Simulation summary

We ran r2SCAN on CeRh2B2C (I4/mmm) and found that its energy of formation is -0.69 eV/atom.